Calculated properties

[OFR2] Nb2Ni2GeSi (space group Pmc21), (010) facet, thickness t = 14.2 Å: density of states within about 0.2 eV of the Fermi energy = 0.778 states/eV per atom
[rMS-RPBEl] DyMn2Ge2 (space group I4/mmm): density of states within about 0.2 eV of the Fermi energy = 0.964 states/eV per atom, spin polarization ratio near the Fermi energy = -67.54 %, maximum spin magnetic moment on a single atom = 4.561 μB [observed: ordered moment 10.2 μB (for Dy)]
[MVS] Y2Pt2In3 (space group C2/m): density of states within about 0.2 eV of the Fermi energy = 0.667 states/eV per atom
[DFT-PBEsol] NbRhAs2 (space group Pnma), (001) facet, thickness t = 12.7 Å: density of states within about 0.2 eV of the Fermi energy = 0.727 states/eV per atom